Calculated properties

compound; space group; case; theory; result
Cd6S3SeTe2; P3m1; -; PET-OMAD-S (machine-learned potential); wavenumber of the lowest-lying optical phonon at the Brillouin zone centre (negative if imaginary) 20.97 cm^-1
ScBiAl2O6; R3; uniaxial strain ε = +1.6% along [1-100]; GGA-PBE; conduction-band effective mass 0.64 m_e
InGaSe2; P-6m2; -; SevenNet-l3i5+D3(BJ) (machine-learned potential); "modulus of rigidity (Hill average) 12.06 GPa; polycrystalline Young's modulus (Hill) 32.06 GPa; elastic stiffness constant C11 64.99 GPa; elastic stiffness constant C12 32.00 GPa; elastic stiffness constant C13 13.91 GPa; elastic stiffness constant C33 43.58 GPa"
In6TeS5; -; nanosheet, uniaxial strain εxx = -1.5%, x ∥ shortest lattice vector; r²SCAN+rVV10; theoretical band gap 2.45 eV